AuSbS [P213] | DFT-r2SCAN | D(EF): 0.62 per eV per atom
RaFeTeO₆ [No. 149] | r²SCAN+U | saturation magnetization: 0.33 T
Pd3VTe4 [P-43m] | r²SCAN+rVV10 | color coordinate L*: 69 | CIELAB a*: -1 | CIELAB yellow-blue coordinate b*: 2 | chroma C*: 2
MnAgAu₄Al₂ [No. 166] | DFT-r2SCAN | formation enthalpy: -0.28 eV/atom
Ca₃Ni₄Al₇ [No. 12] | DFT-r2SCAN | absorptive part of the interband relative permittivity at 3 eV: 9.8 | absorptive part of the interband relative permittivity at 5 eV: 5.0
Fe4NiIr7 [P-3m1], 193Ir Mössbauer spectrum | DFT-r2SCAN | average isomer shift relative to Ir metal: 0.46 mm/s
InAl₃As₄ [No. 215] | r²SCAN shifted to the HSE06 gap | α_dir(589 nm): 0.00 per μm | theoretical maximum power conversion efficiency of a 0.5 μm thick solar cell from direct absorption: 18.0 %
K₂MnP₂S₆ [No. 14] | r²SCAN+rVV10 | shear modulus: 11.7 GPa | tensile modulus: 29.8 GPa | Poisson coefficient: 0.28 | calculated density: 2.43 g/cc | hydrostatic bulk modulus: 20.0 GPa | universal elastic anisotropy index: 1.9
CsRb₂Sb₂Br₉ [No. 164] | r²SCAN+rVV10 shifted to the HSE06 gap | refractive index n (λ → ∞): 2.18 | high-frequency dielectric constant: 4.76 | index of refraction at 589 nm: 2.45 | static electronic birefringence: 0.015 | birefringence Δn at 589 nm: 0.035 | E_onset (direct absorption, α = 1/μm): 2.37 eV
CaMnRuP₂ [No. 119] | DFT-r2SCAN | magnetic moment per atom: 0.00 μ_B/atom
TlCuFeBr₅ [No. 15] | r²SCAN+U+rVV10 | electron occupation of the 6s subshell per thallium atom: 2.0 | DOS-weighted average of E − E_VBM over occupied Tl 6s states: -3.67 eV | electron occupation of the 6p subshell per thallium atom: 0.8 | electron occupation of the 3d subshell per copper atom: 9.5 | DOS-weighted average of E − E_VBM over occupied Cu 3d states: -2.11 eV | electron occupation of the 3d subshell per iron atom: 6.2
La2ZnHfO6 [R-3] | DFT-r2SCAN | density of states effective mass for electrons: 7.2 m_0 | 300 K effective density of conduction-band states NC: 4.8e+20 cm⁻³ | gap to the next-higher conduction band: 0.07 eV | valence-band hole effective mass: 1.3 m_0 | hole density-of-states effective mass: 4.0 m_0 | effective density of states in the valence band at room temperature: 2e+20 cm⁻³